DFT results

Within TM, the (010) surface plane of orthorhombic Al3 Au2 Hf2 Ir1 Zr1 (space group #38) (film thickness 17.5 Å) is found to have a work function Φ of 3.72 eV.
Within r²SCAN+D4, the (100) surface plane of orthorhombic Au1 Fr1 Se1 (space group #63) (film thickness 10.9 Å) is found to have an ionization potential of 4.11 eV.
Within PBEsol, the point defect S_N (site 2 of 2) in wurtzite-derived beryllium silicon nitride (substituted fraction x = 1/32) (remark: doubtful: the cell isn't fully relaxed) is found to have a substitution energy of 5.16 eV.
Ta3O7F (space group Cmmm) was studied in PBEsol, where its computed energy band gap equals 2.27 eV.
Within HSE06, the neutral point defect V_Ti (site 5 of 5) in monoclinic ordered Zr0.25Ti0.75Si0.875Ge0.125 (space group #8) (32-atom supercell) is found to have an average DOS within approximately ±0.4 eV of the Fermi level of 0.345 states/eV per atom.
Within r2SCAN, the point defect Rh_Co in tetragonal Co1 Ge1 Mg1 (space group #129) (substituted fraction x = 1/8) is found to have a substitution energy of -0.94 eV.
The point defect Hf_W (site 2 of 2) in monoclinic Mo7 Pt3 W2 (space group #6) (substituted fraction x = 1/4) was studied in SevenNet-l3i5 (machine-learned potential), where its substitution energy equals -1.23 eV.
Ta2VRh (space group P42/mmc) was studied in HSE06, where its average DOS within approximately ±0.4 eV of the Fermi level equals 0.547 states/eV per atom.
Within PBEsol, monoclinic O3 Sr2 Y1 (space group #12) is found to have an average DOS within approximately ±0.4 eV of the Fermi level of 0.227 states/eV per atom.
Within optB88-vdW, Nb3In (space group Pm-3n) is found to have an average DOS within approximately ±0.4 eV of the Fermi level of 1.334 states/eV per atom.
Within PET-OMAD-S (machine-learned potential), monoclinic ordered Sc4Pt2CuZn0.5Cd0.5 (space group #10) is found to have a G_VRH of 46.32 GPa, an E_VRH of 122.9 GPa, a maximum phonon frequency at Γ (simulation cell) of 278.1 1/cm, an excess enthalpy over a mechanical mixture of R-3m Sc4Pt2CuZn and R-3m Sc4Pt2CuCd of 0.602 meV/atom, a ν_VRH of 0.327 and a polycrystalline longitudinal elastic wave velocity vl of 4.579 km/s.
Within r²SCAN+D3(BJ), the neutral point defect V_Se (site 4 of 7) in trigonal ordered HfS0.25Se1.75 (space group #156) (36-atom supercell) (remark: doubtful: the moment doesn't fit the electron count, so bands are partly filled on this k-mesh) is found to have a M_tot per cell of 1.554 μB and a maximum site-projected spin moment of 0.300 μB.
orthorhombic Al2 Cu2 Zn1 (space group #59) was studied in r2SCAN, where its lattice constant a equals 4.076 angstrom, its b lattice parameter equals 4.084 angstrom, its unit-cell parameter c equals 8.645 angstrom, its D_calc equals 5.688 g cm⁻³, its mean nearest-neighbour distance equals 2.471 angstrom and its mean separation ⟨d⟩ between aluminum and its 10 closest neighbors equals 2.681 angstrom.
Within LDA, the neutral point defect V_O (2-fold site) in monoclinic Ca2 Li1 O6 Re1 (space group #12) (40-atom supercell) (remark: doubtful: the moment doesn't fit the electron count, so bands are partly filled on this k-mesh) is found to have a M_tot per cell of 0.957 μB and a maximum site-projected spin moment of 0.452 μB.
The (11-20) surface plane of trigonal Mo2 P4 Ta1 W1 (space group #156) (film thickness 6.4 Å) was studied in r2SCAN, where its average DOS within approximately ±0.2 eV of the Fermi level equals 0.774 states/eV per atom.
Within PBEsol+DMFT, orthorhombic Ag1 Mn2 Pt1 (space group #22) is found to have a computed energy band gap of 0.00 eV.